Computed values

rhombohedral CoRh (R3̄m, rhombohedral), (112̄0) surface, d_slab = 5.2 Å / PBEsol (remark: doubtful) / magnetization M 1.43 μB per atom
tetragonal Fe₂BaPAs (I4mm, tetragonal), (100) surface, d_slab = 3.8 Å / r2SCAN / magnetization M 1.00 μB per atom
tetragonal rutile VO₂ / HSE06 / magnetization M 0.33 μB per atom
monoclinic CrVP₂Se₈ (C2, monoclinic), 2D sheet, 2 layers thick / HSE06 / magnetization M 0.42 μB per atom